With r2SCAN meta-GGA, we obtain for a Zn atom (bonded to 3 O; 2.60 Å from the defect) at interstitial H (charge -1; as a hydroxyl; nearest metals In at 2.5 Å, Zn at 2.6 Å, In at 2.8 Å, Zn at 2.8 Å and Zn at 2.8 Å) in amorphous InGaZnO4 with a low mass density of 4.75 g cm⁻³ (remark: such values missed their lab check; a learned potential made the glass; metals trap two of the electrons, and in HSE06 such forms are almost never as stable as charge +1; includes a lasting rearrangement of the glass) a quadrupole coupling C_Q of ⁶⁷Zn of 25.2 MHz and a field-gradient asymmetry η of 0.76.
Calculations on a Zn atom (bonded to 5 O; 3.51 Å from the defect) at an O vacancy (charge +2; the missing O was bonded to 2 In and 2 Zn; nearest metals Zn at 2.0 Å, In at 2.4 Å, In at 2.4 Å, Zn at 3.0 Å and Ga at 3.4 Å) in amorphous oxide with a metal composition of In:Ga:Zn = 1:1:2 with LAK on r²SCAN geometries (remark: such values missed their lab check; a learned potential made the glass; includes a lasting rearrangement of the glass) yield a quadrupole coupling C_Q of ⁶⁷Zn of -21.2 MHz.
With LAK on r²SCAN geometries, we obtain for a Zn atom (bonded to 4 O; 2.79 Å from the defect) at an O vacancy holding one H (charge -1; as H on metal; the missing O was bonded to 1 In and 3 Zn; nearest metals Zn at 1.5 Å, Zn at 2.0 Å, Zn at 2.1 Å, In at 2.1 Å and In at 3.5 Å) in amorphous In-Zn oxide (In:Zn = 1:3) (remark: such values missed their lab check; a learned potential made the glass; it may ionize in a larger cell; metals trap two of the electrons, and in HSE06 such forms are almost never as stable as charge +1) a quadrupole coupling C_Q of ⁶⁷Zn of 31.1 MHz.
With r2SCAN meta-GGA, we obtain for a Zn atom (bonded to 4 O; 2.91 Å from the defect) at interstitial H (charge -1; as a hydroxyl; nearest metals Ga at 2.4 Å, Zn at 2.4 Å, Zn at 2.6 Å, Zn at 2.7 Å and Zn at 2.9 Å) in amorphous In-Ga-Zn oxide (In:Ga:Zn = 2:1:2) (remark: such values missed their lab check; a learned potential made the glass; metals trap two of the electrons, and in HSE06 such forms are almost never as stable as charge +1; includes a lasting rearrangement of the glass) a quadrupole coupling C_Q of ⁶⁷Zn of -19.4 MHz and a field-gradient asymmetry η of 0.52.
Calculations on a Zn atom (bonded to 4 O; 2.85 Å from the defect) at an O vacancy holding one H (charge -1; as H on metal; the missing O was bonded to 1 In and 2 Zn; nearest metals Zn at 1.9 Å, Zn at 1.9 Å, In at 2.5 Å, Zn at 3.0 Å and Ga at 3.1 Å) in amorphous oxide with a metal composition of In:Ga:Zn = 1:1:4 with HSE06 on r²SCAN geometries (remark: such values missed their lab check; a learned potential made the glass; metals trap two of the electrons, and in HSE06 such forms are almost never as stable as charge +1; includes a lasting rearrangement of the glass) yield a quadrupole coupling C_Q of ⁶⁷Zn of 18.1 MHz.
With r2SCAN meta-GGA, we obtain for a Zn atom (bonded to 4 O; 2.55 Å from the defect) at interstitial H (charge +1; as a hydroxyl; nearest metals Zn at 2.2 Å, Zn at 2.4 Å, Ga at 2.4 Å, Zn at 2.5 Å and Zn at 2.5 Å) in amorphous oxide with a metal composition of In:Ga:Zn = 1:3:2 (remark: such values missed their lab check; a learned potential made the glass) a quadrupole coupling C_Q of ⁶⁷Zn of 34.2 MHz and a field-gradient asymmetry η of 0.36.
With r2SCAN meta-GGA, we obtain for a Zn atom (bonded to 4 O and 1 H; to 4 O without the defect; 1.72 Å from the defect) at interstitial H (charge -1; as H on metal; nearest metals Zn at 1.7 Å, Zn at 1.7 Å, Zn at 2.6 Å, Ga at 2.6 Å and Zn at 3.4 Å) in amorphous Ga-Zn oxide (Ga:Zn = 1:2) (remark: such values missed their lab check; a learned potential made the glass; usually not the lowest form at this charge) a quadrupole coupling C_Q of ⁶⁷Zn of 15.1 MHz and a field-gradient asymmetry η of 0.28.
Calculations on a Zn atom (bonded to 4 O; 3.76 Å from the defect) at an O vacancy (charge 0; the missing O was bonded to 4 Zn; nearest metals Zn at 1.4 Å, Zn at 1.9 Å, Zn at 1.9 Å, Ga at 3.3 Å and Zn at 3.5 Å) in amorphous ternary oxide containing gallium and zinc in a mole ratio of 1 to 5 with r2SCAN meta-GGA (remark: such values missed their lab check; a learned potential made the glass) yield a quadrupole coupling C_Q of ⁶⁷Zn of -19.1 MHz and a field-gradient asymmetry η of 0.63.